Calculated properties

When Na2Si9P2 in P-4m2, No. 115 is calculated with r²SCAN+rVV10, the volume per atom is 20 A^3/atom.